Calculated properties

Within r²SCAN, intermetallic Ti2TaAu in P4/mmm, #123 is found to have a states at Fermi level with spin-orbit coupling of 0.88 per eV per atom.